First-principles data

* Ca₃Ag₂Al₇ [R3̄m, #166], neutral Ca-site vacancy (V_Ca) (20-fold site), 48-atom cell, from the pure elements: HSE (remark: doubtful: it includes the strain energy of another functional's geometry) ΔE_f 2.9 eV
* TaSn₃SSe₇ [Pm, #6], neutral interstitial O atom (Oᵢ), 24-atom cell, from the pure elements: SevenNet-l3i5 (machine-learned potential) (remark: doubtful: it includes the strain energy of another functional's geometry) ΔE_f -0.9 eV
* BiSF [P6₃mc, #186], neutral S self-interstitial (Sᵢ), 24-atom cell, from the pure elements: SCAN (remark: doubtful: it includes the strain energy of another functional's geometry) ΔE_f 0.8 eV
* Ba₂Pd₃AuSn₄ [P4̄m2, #115], neutral Sn-site vacancy (V_Sn) (site 1 of 3), 30-atom cell, from the pure elements: MACE-MPA-0 (machine-learned potential) ΔE_f 1.6 eV
* ScCu₃Ga₂ [P6₃/mmc, #194], neutral interstitial H atom (Hᵢ), 36-atom cell, from the pure elements: GGA-PBEsol ΔE_f -0.3 eV
* MgAu₈Ga₂ [P1̄, #2], neutral Ga self-interstitial (Gaᵢ), 33-atom cell, from the pure elements: MS1 (remark: doubtful: it includes the strain energy of another functional's geometry) ΔE_f -0.1 eV
* Cd₂Sn₂PSb₃ [C2, #5], neutral P-site vacancy (V_P), 32-atom cell, from the pure elements: GGA-PBEsol ΔE_f 1.3 eV
* YPd₄Sb₂ [P4₂/mnm, #136], neutral Y antisite on the Sb site (Y_Sb), 28-atom cell, from the pure elements: BLYP (remark: doubtful: it includes the strain energy of another functional's geometry) ΔE_f -0.2 eV
* ordered In₀.₇₅Ga₀.₂₅As [R3m, #160], neutral interstitial F atom (Fᵢ), 48-atom cell, from the pure elements: r²SCAN ΔE_f -2.3 eV
* La₄As₂TeS [Imma, #74], neutral Te-site vacancy (V_Te), 32-atom cell, from the pure elements: r²SCAN ΔE_f 4.3 eV
* Ga6N4PAs [P3m1], neutral N vacancy (site 2 of 4), 36-atom cell, from the pure elements: r²SCAN ΔE_f 3.7 eV
* La₃Ag₅Zn₆ [C2/m, #12], neutral Zn-site vacancy (V_Zn) (8-fold site), 28-atom cell, from the pure elements: GGA-PBEsol ΔE_f 1.2 eV
* CrMnCoSi [F4̄3m, #216], neutral Mn antisite on the Si site (Mn_Si), 32-atom cell, from the pure elements: r²SCAN (remark: doubtful: the cell may not be fully relaxed) ΔE_f -3.3 eV
* FeCo₄Ga₃ [R3̄m, #166], neutral Co-site vacancy (V_Co) (14-fold site), 32-atom cell, from the pure elements: GGA-PBEsol ΔE_f 0.7 eV
* CaIr₄Zn₈ [I4/mmm, #139], neutral Zn-site vacancy (V_Zn) (next to 4 Ir and 6 Zn), 26-atom cell, from the pure elements: HSE (remark: doubtful: it includes the strain energy of another functional's geometry) ΔE_f 2.1 eV
* AgNi₅Te₈ [I4̄m2, #119], neutral Ni-site vacancy (V_Ni) (4-fold site), 28-atom cell, from the pure elements: r²SCAN ΔE_f 0.1 eV
* Pb4Se3Te [Cmmm], neutral Se-on-Pb antisite (next to 4 Se and 2 Te), 32-atom cell, from the pure elements: HSE (remark: doubtful: it includes the strain energy of another functional's geometry) ΔE_f 2.1 eV
* Ca₂AgGa₆Sn [P4̄m2, #115], neutral Sn antisite on the Ca site (Sn_Ca), 30-atom cell, from the pure elements: r²SCAN ΔE_f 2.9 eV
* LiNb₂O₄ [Pnnm, #58], neutral Nb-site vacancy (V_Nb), 28-atom cell, from the pure elements: r²SCAN (remark: doubtful: it includes the strain energy of another functional's geometry) ΔE_f 3.8 eV
* NbMoO₄ [I4̄m2, #119], neutral Mo-site vacancy (V_Mo), 30-atom cell, from the pure elements: r2SCAN+SOC ΔE_f 0.9 eV
* MgWPd6 [P4/mmm], neutral Mg-on-W antisite, 32-atom cell, from the pure elements: r2SCAN-L (remark: doubtful: it includes the strain energy of another functional's geometry) ΔE_f -2.2 eV
* InGaAl2P4 [P2221], neutral P-on-In antisite, 32-atom cell, from the pure elements: DFT-LDA ΔE_f 2.1 eV
* Co₆Hf₂ZrSi₆ [C2/m, #12], neutral Hf-site vacancy (V_Hf), 30-atom cell, from the pure elements: GGA-PBEsol ΔE_f 4.2 eV
* PbSnSSe [P2/m, #10], neutral Se-site vacancy (V_Se), 32-atom cell, from the pure elements: r²SCAN ΔE_f 1.7 eV
* TlCdSbBr6 [P312], neutral H interstitial, 27-atom cell, from the pure elements: BLYP (remark: doubtful: it includes the strain energy of another functional's geometry) ΔE_f 1.7 eV
* WB₄ [P6₃/mmc, #194], neutral interstitial H atom (Hᵢ), 40-atom cell, W-rich: HSE (remark: doubtful: it includes the strain energy of another functional's geometry) ΔE_f 0.7 eV
* La7Ir3 [P63mc], neutral H interstitial, 40-atom cell, La-rich: r2SCAN+SOC (remark: doubtful: it includes the strain energy of another functional's geometry) ΔE_f -0.9 eV
* Sr3CaZn2 [P4/mmm], neutral Ca vacancy, 24-atom cell, from the pure elements: PET-MAD-S 1.6 (machine-learned potential) ΔE_f 0.8 eV
* Sr₃Rh₇Cu₂ [C2/m, #12], neutral Rh-site vacancy (V_Rh) (7-fold site), 36-atom cell, from the pure elements: HSE (remark: doubtful: it includes the strain energy of another functional's geometry) ΔE_f 1.1 eV
* Hf₆TiC₇ [R3̄m, #166], neutral Hf-site vacancy (V_Hf) (site 3 of 3), 42-atom cell, from the pure elements: GGA-PBEsol (remark: doubtful: it relaxed to a cell whose proportions differ from the given one's by over 8%) ΔE_f 9.9 eV
* Pd₃In₂S₂ [R3̄m, #166], neutral In-site vacancy (V_In) (6-fold site), 28-atom cell, from the pure elements: DFT-LDA (remark: doubtful: it includes the strain energy of another functional's geometry) ΔE_f 1.8 eV
* Ba3SrFe2O9 [P-3m1], neutral O vacancy (6-fold site), 45-atom cell, from the pure elements: MS-B86bl (remark: not the ground state; doubtful: it includes the strain energy of another functional's geometry) ΔE_f 1.2 eV